ZrAu2 (I4/mmm), (100) surface, 5.3 Å film; r²SCAN+SOC (remark: doubtful); mean density of states in a window of roughly ±0.2 eV centred on E<sub>F</sub> 0.601 states/eV per atom
HfZrBiSb, (11-20) slab, about 10 Å thick; rMS-RPBEl; mean density of states in a window of roughly ±0.2 eV centred on E<sub>F</sub> 0.626 states/eV per atom
MgRuIrSn (F-43m); GGA-PBEsol; mean density of states in a window of roughly ±0.2 eV centred on E<sub>F</sub> 0.372 states/eV per atom; average v<sub>F</sub> 6.789 10⁵ m/s; G<sub>VRH</sub> 100.4 GPa; Young's modulus (Voigt–Reuss–Hill average) 256.0 GPa; c<sub>11</sub> 296.6 GPa; c<sub>12</sub> 135.7 GPa
HfPt3Pd4 (Immm), (010) surface, 4.0 Å film; r²SCAN+SOC (remark: doubtful); mean density of states in a window of roughly ±0.2 eV centred on E<sub>F</sub> 0.831 states/eV per atom
MgY<sub>2</sub>Cu<sub>2</sub> (P4/mbm, tetragonal); r²SCAN (remark: doubtful); mean density of states in a window of roughly ±0.2 eV centred on E<sub>F</sub> 0.923 states/eV per atom
Zr<sub>4</sub>CoGa (101) (P4/mcc, tetragonal), 8.3 Å film; r²SCAN; mean density of states in a window of roughly ±0.2 eV centred on E<sub>F</sub> 1.159 states/eV per atom
ScZnIn<sub>2</sub> (001) (Cmcm, orthorhombic), 9.9 Å film; r²SCAN; mean density of states in a window of roughly ±0.2 eV centred on E<sub>F</sub> 0.693 states/eV per atom
Rh<sub>2</sub>NiGe (110) (Fm-3m, cubic), 6.2 Å film; HISS (remark: doubtful: the cells may be in different spin or electronic states, so their differences needn't come from the stated change); mean density of states in a window of roughly ±0.2 eV centred on E<sub>F</sub> 0.195 states/eV per atom; spin polarization P close to the Fermi level 20.90 %; max. atomic spin moment m<sub>s</sub> 1.399 μB
La<sub>6</sub>CSb<sub>2</sub> (111) (Fm-3m, cubic), 5.8 Å film; HSE; mean density of states in a window of roughly ±0.2 eV centred on E<sub>F</sub> 1.294 states/eV per atom
TiPt, (110) film, about 8 Å thick, with Au for the outermost Pt; GGA-PBEsol; mean density of states in a window of roughly ±0.2 eV centred on E<sub>F</sub> 1.129 states/eV per atom
MgFe<sub>4</sub>Rh<sub>5</sub> (110) (P4/mmm, tetragonal), 6.3 Å film; DFT-LDA; mean density of states in a window of roughly ±0.2 eV centred on E<sub>F</sub> 0.950 states/eV per atom; spin polarization P close to the Fermi level -13.71 %; max. atomic spin moment m<sub>s</sub> 3.161 μB
RuB (100) (Immm, orthorhombic), 8.7 Å film; GGA-PBEsol; mean density of states in a window of roughly ±0.2 eV centred on E<sub>F</sub> 0.472 states/eV per atom
TaNbWRu (F-43m, cubic); GGA-PBEsol (remark: doubtful); mean density of states in a window of roughly ±0.2 eV centred on E<sub>F</sub> 0.461 states/eV per atom
CoNi<sub>2</sub>Al<sub>4</sub> (001) (C2/m, monoclinic), 12.4 Å film; SOGGA; mean density of states in a window of roughly ±0.2 eV centred on E<sub>F</sub> 0.603 states/eV per atom
WMoAl2 (P4mm), (110) surface, 4.6 Å film; mBEEF; mean density of states in a window of roughly ±0.2 eV centred on E<sub>F</sub> 0.348 states/eV per atom
ZrCuAl (10-10) (P-62m, hexagonal), 5.7 Å film; HSE; mean density of states in a window of roughly ±0.2 eV centred on E<sub>F</sub> 0.866 states/eV per atom
CoCu<sub>3</sub>In<sub>6</sub> (11-20) (P3m1, trigonal), 8.9 Å film; BEEF-vdW (remark: doubtful); mean density of states in a window of roughly ±0.2 eV centred on E<sub>F</sub> 0.409 states/eV per atom
WCr (110) (Pm-3m, cubic), 6.4 Å film; DFT-LDA; mean density of states in a window of roughly ±0.2 eV centred on E<sub>F</sub> 1.158 states/eV per atom
BaRhIn<sub>2</sub>, (001) slab, about 8 Å thick; GGA-PBEsol; mean density of states in a window of roughly ±0.2 eV centred on E<sub>F</sub> 0.529 states/eV per atom
BaRuIrAs<sub>2</sub>, (100) slab, about 8 Å thick, with Cu for the outermost Ru; DFT-LDA; mean density of states in a window of roughly ±0.2 eV centred on E<sub>F</sub> 0.396 states/eV per atom
Mn<sub>3</sub>Rh, (111) slab, about 8 Å thick, with Ir for the outermost Mn; r²SCAN (remark: doubtful); mean density of states in a window of roughly ±0.2 eV centred on E<sub>F</sub> 1.127 states/eV per atom
In3Se2S2 (C2/m); GGA-PBEsol; mean density of states in a window of roughly ±0.2 eV centred on E<sub>F</sub> 0.184 states/eV per atom; G<sub>VRH</sub> 28.38 GPa; Young's modulus (Voigt–Reuss–Hill average) 70.66 GPa; Poisson's ratio (Hill) 0.245; speed of sound (longitudinal, polycrystalline) 3.819 km/s; isotropic aggregate V<sub>S</sub> 2.220 km/s
Sc<sub>2</sub>InS (11-20) (R3m, rhombohedral), 5.3 Å film; GGA-PBEsol; mean density of states in a window of roughly ±0.2 eV centred on E<sub>F</sub> 0.892 states/eV per atom
ScSbTe (Pnma), (010) surface, 8.1 Å film; r²SCAN; mean density of states in a window of roughly ±0.2 eV centred on E<sub>F</sub> 0.151 states/eV per atom